Computed values

Within r2SCAN+rVV10, the reaction Mo(CO)5* + H2 → Mo(CO)4(H2)* + CO on TiN(111), with a full layer of O in the places of the next N, and H on one O in three, carrying the product of Mo(CO)6 → Mo(CO)5* + CO (A = 0.93 nm² per cell) (remark: not checked against measurements; the ligand could probably leave far faster unaided; the precursor's own reaction is doubtful; the saddle may be that of another motion) is found to have a transition-state energy relative to the adsorbed state of 1.19 eV and a transition-state energy relative to the separated reactants of 1.08 eV.
The reaction PH3(g) + H* → PH2* + H2(g) (exchange with a surface group; the two bonds swap partners) at a surface Ge atom next to Si on H-covered Si(001)-2×1 (2.36 nm² cell) was studied in ωB97M-V//r2SCAN+rVV10 (remark: not checked against measurements), where its forward reaction barrier from the adsorbed state equals 2.61 eV, its transition-state energy relative to the separated reactants equals 2.33 eV, its reverse barrier height with respect to the products in their adsorbed state equals 2.61 eV and its overall energy barrier including desorption (largest rise from any state to a later one) equals 2.61 eV.
The etch step (*O)SiF3 + HF(g) → *OH + SiF4(g) (HF breaking the last Si-O back bond; once the site has reacted with 1 HF) on amorphous SiO2 with 4.1 F per nm² (at the Si that starts bonded to F at 1.56, F at 1.57, F at 1.57 and O at 1.61 Å, whose 1.61 Å bond breaks, 1.45 nm² cell) was studied in rev-vdW-DF2//r2SCAN+rVV10 (remark: r2SCAN+rVV10 missed its lab check on barriers; one patch of a glass that a learned potential made; one site of one small amorphous model; the surface is metastable, as it has a lower form), where its ΔE‡ relative to the adsorbed reactants equals 0.94 eV, its transition-state energy relative to the separated reactants equals 0.74 eV and its energy barrier for the back reaction from the adsorbed product complex equals 1.18 eV.
The ligand transfer F* + Hacac → acac* + HF, which hands acac to a top Al atom (originally bonded to 6 F) on sixfold-coordinated site on the α-AlF3 (01-12) surface (surface area of 1.92 nm² per cell) was studied in HSE06-D3(BJ)//r2SCAN+rVV10 (remark: r2SCAN+rVV10 missed its lab check on barriers; a lower path may exist; the barrier may be largely the molecule's release from another site), where its intrinsic barrier from the adsorbed state equals 2.19 eV, its transition-state energy relative to the separated reactants equals -0.03 eV and its energy barrier of the back reaction from the adsorbed products equals 2.12 eV.
The reaction N (adatom) + Sb (top layer) → N (top layer) + Sb (adatom) (an adatom's exchange into the top layer) on bare GaSb(110) surface (A = 1.58 nm² per surface cell) was studied in rev-vdW-DF2//r2SCAN+rVV10 (remark: not checked against measurements; other bonds change too), where its activation energy Ea equals 0.39 eV and its reverse reaction barrier equals 0.28 eV.
Within r2SCAN+rVV10, the reaction SiMe3(NEt2) → SiMe3* + NEt2* (SiMe3(NEt2) = (diethylamino)trimethylsilane) on amorphous Al2O3 surface with an OH density of 7.2 nm⁻² (A = 1.11 nm² per cell) (remark: this method missed its lab check on barriers; one patch of a glass that a learned potential made; the slab has a lower form) is found to have a transition-state energy relative to the adsorbed state of 1.45 eV and a transition-state energy relative to the separated reactants of 0.36 eV.
Within ωB97M-V//r2SCAN+rVV10, the reaction Ru(tmm)(CO)3 → Ru(tmm)(CO)2* + CO (Ru(tmm)(CO)3 = tricarbonyl(trimethylenemethane)ruthenium) on 4H-SiC(0001), with one OH on each top Si atom (0.98 nm² cell) (remark: r2SCAN+rVV10 missed its lab check on barriers; a higher saddle may lie on the way; on the hexagonally stacked one of this polytype's two terraces) is found to have a transition-state energy relative to the adsorbed state of 1.63 eV and a transition-state energy relative to the separated reactants of 1.10 eV.
Within HSE06-D3(BJ)//r2SCAN+rVV10, the etch step F2(g) → F (on a further Si and a further Si) + F (on the site's neighbour Si), with the surface's Si-Si parted (the first reaction of F2 near the C-Si back bond of (*Si)2(*SiF)CF; C in place of the reacting Si atom) on Si(100)-(2×1), with one F on each dimer atom (1.18 nm² cell) (remark: r2SCAN+rVV10 missed its lab check on barriers; another bond may react more easily) is found to have a ΔE‡ relative to the adsorbed reactants of 0.12 eV, a transition-state energy relative to the separated reactants of 0.15 eV, an activation energy of the reverse reaction of 5.97 eV and an overall barrier height (largest energy of any state relative to any preceding state) of 0.15 eV.
The reaction NH2* + Si(nBu)(OH)3 → C4H11O3Si* + NH3 (Si(nBu)(OH)3 = butyltrihydroxysilane) on amorphous Si3N4 with 4.3 NH2 and 4.3 NH per nm² (1.16 nm² cell) was studied in HSE06-D3(BJ)//r2SCAN+rVV10 (remark: r2SCAN+rVV10 missed its lab check on barriers; its edge-sharing tetrahedra may be unusually reactive; one patch of a glass that a learned potential made; the slab has a lower form), where its transition-state energy relative to the adsorbed state equals 1.19 eV and its transition-state energy relative to the separated reactants equals -0.35 eV.
The etch step *MoO2F + *F → MoO2F2(g) (the Mo is an adatom, and takes F from the terrace) on Mo(110) whose terrace holds 8.0 F atoms per nm² (surface area of 1.12 nm² per cell) was studied in r2SCAN+rVV10 (remark: not checked against measurements; the products lie above the transition state; the saddle covers only part of the step; the saddle may be that of another motion), where its activation barrier from an intermediate equals 0.63 eV and its overall barrier including desorption (largest rise from any state to a later one) equals 4.29 eV.
The reaction HfCp(OMe)3 → Hf(C5H5)(OMe)2* + OMe* (HfCp(OMe)3 = (cyclopentadienyl)trimethoxohafnium) on clean W(110) (A = 1.13 nm² per cell) was studied in optB88-vdW//r2SCAN+rVV10 (remark: r2SCAN+rVV10 missed its lab check on barriers), where its transition-state energy relative to the adsorbed state equals 0.55 eV and its transition-state energy relative to the separated reactants equals -2.82 eV.
Within rev-vdW-DF2 on r2SCAN+rVV10 geometries, the reaction Si-N + H2 → Si-H + H-N of one molecule with one Si-N bond in a-SiN:H with 20 at.% H (Si44N62H26 model) (local geometry of one bond selected for a low transition state: length 1.88 Å, Si–N–Si angles involving it 119° and 129°, 4 N nearest neighbours at the attacked Si, 3 Si at the leaving N) (remark: barely checked against measurements; the glass is a bond-switching model; probably about 0.2 eV too low, to judge by coupled cluster on molecules) is found to have an activation energy relative to the molecule's lowest-energy state next to the bond of 1.10 eV.
Within RPBE//r2SCAN+rVV10, the reaction NH3 → NH2* + H* on clean Ru(0001) (A = 1.01 nm² per cell) (remark: r2SCAN+rVV10 missed its lab check on barriers) is found to have a transition-state energy relative to the adsorbed state of 1.35 eV and a transition-state energy relative to the separated reactants of 0.72 eV.
Within rev-vdW-DF2//r2SCAN+rVV10, the reaction N-H* + RuCp2 → N-Ru(C5H5)* + CpH (RuCp2 = bis(cyclopentadienyl)ruthenium) on AlN(0001) fully covered by NH2 and NH3 in a 3:1 ratio, one per top Al site (A = 1.00 nm² per cell) (remark: r2SCAN+rVV10 missed its lab check on barriers; the polar slab has an unscreened field) is found to have a transition-state energy relative to the adsorbed state of 3.55 eV and a transition-state energy relative to the separated reactants of 3.09 eV.
The reaction O-H* + MoO2Cl2 → O-MoO2Cl* + HCl (first ligand exchange) on amorphous InGaZnO4 with 6.9 OH per nm² (1.16 nm² cell) was studied in HSE06-D3(BJ)//r2SCAN+rVV10 (remark: r2SCAN+rVV10 missed its lab check on barriers; one patch of a glass that a learned potential made), where its forward reaction barrier from the adsorbed state equals 0.73 eV, its transition-state energy relative to the separated reactants equals -1.15 eV, its reverse barrier height with respect to the products in their adsorbed state equals 0.28 eV and its overall energy barrier including desorption (largest rise from any state to a later one) equals 0.79 eV.
Within PBE0-D3(BJ) on r2SCAN+rVV10 geometries, the reaction Si-H + H2 → Si-H + H2 of one molecule with one Si-H bond in H12Si108 model of a-Si:H with 10% H (mean of representative bonds, n = 3) (remark: barely checked against measurements; a learned potential made the glass; probably about 0.2 eV too low, to judge by coupled cluster on molecules) is found to have an activation energy relative to the molecule's lowest-energy state next to the bond of 2.36 eV.
The reaction O-H* + Si2Cl6 → O-Si(SiCl3)Cl2* + HCl (first ligand exchange; SiCl3 = trichlorosilyl) on hydroxylated bixbyite In2O3(111), with 3.4 bridging OH per nm² (1.78 nm² cell) was studied in ωB97M-V//r2SCAN+rVV10 (remark: r2SCAN+rVV10 missed its lab check on barriers; other bonds change too), where its forward reaction barrier from the adsorbed state equals 0.61 eV, its transition-state energy relative to the separated reactants equals -1.07 eV and its overall energy barrier including desorption (largest rise from any state to a later one) equals 0.61 eV.
Within rev-vdW-DF2//r2SCAN+rVV10, the etch step HF(g) → F (on 3 Re) + H (on 3 Re) (HF breaking its H-F bond) on clean Re(0001) (surface area of 1.05 nm² per cell) (remark: not checked against measurements) is found to have an intrinsic barrier from the adsorbed state of 0.24 eV, a transition-state energy relative to the separated reactants of 0.02 eV, an Ea,rev of 1.23 eV and a highest overall barrier between any state and a later state on the energy profile of 0.24 eV.
The reaction P-O + HCl → P-Cl + H-O of one molecule with one P-O bond in PSG with a 1:8 P:Si atomic ratio (modeled as Si32P4O74) (at the bond with the lowest-energy activated complex found) was studied in rev-vdW-DF2 on r2SCAN+rVV10 geometries (remark: barely checked against measurements; the glass is a bond-switching model; probably about 0.2 eV too low, to judge by coupled cluster on molecules; a higher saddle may lie on the way), where its activation energy relative to the molecule's lowest-energy state next to the bond equals 1.38 eV.
Within HSE06-D3(BJ)//r2SCAN+rVV10, the reaction O-H* + (O)2Hf(NEtMe)2* → (O)3Hf(NEtMe)* + HNEtMe (later ligand exchange; following O-H* + Hf(NEtMe)4 → O-Hf(NEtMe)3* + HNEtMe and then O-H* + O-Hf(NEtMe)3* → (O)2Hf(NEtMe)2* + HNEtMe; the grafted Hf is bonded to three O of the surface) on m-HfO2(001) surface hydroxylated with 7.6 bridge-bonded OH per nm² (A = 1.06 nm² per surface cell) (remark: r2SCAN+rVV10 missed its lab check on barriers; may be largely strain) is found to have an activation energy Ea of 0.85 eV, a reverse barrier height with respect to the products in their adsorbed state of 1.23 eV and an overall energy barrier including desorption (largest rise from any state to a later one) of 1.29 eV.
The etch step HF(g) → F (on 3 Co) + H (on 3 Co) (HF breaking its H-F bond) on clean Co(0001) (surface area of 0.84 nm² per cell) was studied in RPBE//r2SCAN+rVV10 (remark: not checked against measurements), where its intrinsic barrier from the adsorbed state equals 0.61 eV, its transition-state energy relative to the separated reactants equals 0.70 eV, its Ea,rev equals 1.11 eV and its highest overall barrier between any state and a later state on the energy profile equals 0.70 eV.
The reaction SiH(NMe2)3 → Si(NMe2)3* + H* (SiH(NMe2)3 = tris(dimethylamino)silane) on bare Cu(111) (0.88 nm² cell) was studied in optB88-vdW//r2SCAN+rVV10 (remark: r2SCAN+rVV10 missed its lab check on barriers), where its transition-state energy relative to the adsorbed state equals 0.27 eV and its transition-state energy relative to the separated reactants equals -0.63 eV.
The reaction EtOH → OEt* + H* (by O-H scission; EtOH = ethanol) on clean Pt(111) (A = 1.07 nm² per cell) was studied in RPBE//r2SCAN+rVV10 (remark: r2SCAN+rVV10 missed its lab check on barriers; its electronic state is in doubt), where its transition-state energy relative to the adsorbed state equals 0.95 eV and its transition-state energy relative to the separated reactants equals 1.13 eV.
The reaction AsH3(g) → AsH2* + H* (dissociative adsorption) at the two atoms of one dimer (bare Si and bare Si) on clean Si0.75Ge0.25(001)-2×1 (2.41 nm² cell) was studied in RPBE//r2SCAN+rVV10 (remark: r2SCAN+rVV10 missed its lab check on barriers; one random arrangement of the alloy), where its forward reaction barrier from the adsorbed state equals 0.57 eV, its transition-state energy relative to the separated reactants equals 0.15 eV and its reverse reaction barrier equals 1.98 eV.